* iron aluminum boride Fe10Al6B (P-31m): DFT-r2SCAN ΔHf -0.1 eV/atom
* Bi5TiNbWO15 (Cc): DFT-r2SCAN magnetic moment 0.0 μB/atom
* (101) Nd3B2N4 surface (Immm): DFT-r2SCAN surface energy per unit area 1.6 J/m²
* Mn2Ni intermetallic (Pnma), (012) slab: DFT-r2SCAN work function Φ 4.3 eV
* Pd4Ag3 intermetallic (Immm), (110) slab: DFT-r2SCAN surface energy per unit area 1.3 J/m²
* TaPt4 (I4/m), (121) surface: DFT-r2SCAN work function Φ 5.2 eV
* Ca4MgAl2Si3O14 (P1): DFT-r2SCAN calculated minimum vertical gap between the valence and conduction bands 5.32 eV
* CuSO4 (Pnma): DFT-r2SCAN magnetic moment 0.0 μB/atom